DFT results

| formula | space group | theory | result |
|---|---|---|---|
| Au₂SnBi | No. 6 | r2SCAN meta-GGA | Bader volume averaged over Au sites 23.7 Å3; Bader volume averaged over Sn sites 22.0 Å3; Bader volume averaged over Bi sites 24.1 Å3 |
| RbY(SeO₄)₂ | No. 147 | r2SCAN meta-GGA | Bader volume averaged over Rb sites 27.8 Å3; Bader volume averaged over Y sites 12.6 Å3; Bader volume averaged over Se sites 8.5 Å3; Bader volume averaged over O sites 18.6 Å3 |
| Sc₃Mg₃Zn₂ | No. 160 | r2SCAN meta-GGA | Bader volume averaged over Sc sites 14.7 Å3; Bader volume averaged over Mg sites 14.6 Å3; Bader volume averaged over Zn sites 36.8 Å3 |
| C₁₂H₁₂Cl₄CuN₂ | No. 2 | r2SCAN+rVV10 | Bader volume averaged over N sites 13.2 Å3; Bader volume averaged over H sites 5.1 Å3; Bader volume averaged over Cu sites 12.3 Å3; Bader volume averaged over C sites 9.9 Å3; Bader volume averaged over Cl sites 31.5 Å3 |